LiNd₂AgBi₄ (#115); rSCAN; N(E) within ~0.2 eV of E_F 0.932 states/eV per atom; spin polarization near the Fermi level 58.33 %; maximum local spin moment 2.944 μ_B
bcc vanadium; DFT (PBE); N(E) within ~0.2 eV of E_F 1.778 states/eV per atom; average band velocity magnitude at E_F 3.917 10⁵ m/s; ħω_p (directional average) 8.072 eV; mean ρ_0 × λ over crystal directions 3.506 10⁻¹⁶ Ω m² [measured: plasma energy 4.92 eV (from infrared Drude fit, optical)]
Ru₂FeV (#225); DFT (PBEsol); N(E) within ~0.2 eV of E_F 0.940 states/eV per atom; average band velocity magnitude at E_F 3.081 10⁵ m/s; spin polarization near the Fermi level -6.70 %; maximum local spin moment 2.914 μ_B
ZrHfMoSi6 (P2); DFT (PBE); N(E) within ~0.2 eV of E_F 0.248 states/eV per atom
ReSSe (R3m); rev-vdW-DF2; N(E) within ~0.2 eV of E_F 0.752 states/eV per atom; average band velocity magnitude at E_F 3.231 10⁵ m/s; Voigt–Reuss–Hill shear modulus 26.08 GPa; polycrystalline Young's modulus (Hill) 66.32 GPa; single-crystal elastic constant C11 127.2 GPa; single-crystal elastic constant C12 11.05 GPa
Hf₃VAlSi₃ (#6); SCAN; N(E) within ~0.2 eV of E_F 0.299 states/eV per atom
NbTi₃Si₃Ge (#6); DFT (PBEsol); N(E) within ~0.2 eV of E_F 0.595 states/eV per atom
LaGa₂ (#191), +1% biaxial strain in the (0001) plane, other dimensions held; DFT (PBEsol); N(E) within ~0.2 eV of E_F 0.547 states/eV per atom; average band velocity magnitude at E_F 4.639 10⁵ m/s; strain energy per atom 2.857 meV atom⁻¹; average in-plane stress (tensile positive) 2.004 GPa
PtNi₃Ge₂Si₂ (#6); DFT (r2SCAN); N(E) within ~0.2 eV of E_F 0.303 states/eV per atom
rock-salt silver(I) fluoride (#225); SCAN (remark: doubtful); N(E) within ~0.2 eV of E_F 0.100 states/eV per atom
Nb₂Mo₃ (#12); optB86b-vdW; N(E) within ~0.2 eV of E_F 0.557 states/eV per atom
RhCu2Al3 (Fmm2), at 2.5 GPa; DFT (PBEsol); N(E) within ~0.2 eV of E_F 0.368 states/eV per atom
B₂NAs (#12); rev-vdW-DF2; N(E) within ~0.2 eV of E_F 0.133 states/eV per atom
SrSn2 (P6/mmm), on the lattice of SrGa2; PBEsol+D3(BJ); N(E) within ~0.2 eV of E_F 0.466 states/eV per atom
Ba₃Al₂Si₂ (#71); rVV10; N(E) within ~0.2 eV of E_F 0.522 states/eV per atom
SnSeTe (P3m1); rev-vdW-DF2; N(E) within ~0.2 eV of E_F 0.576 states/eV per atom; average band velocity magnitude at E_F 6.985 10⁵ m/s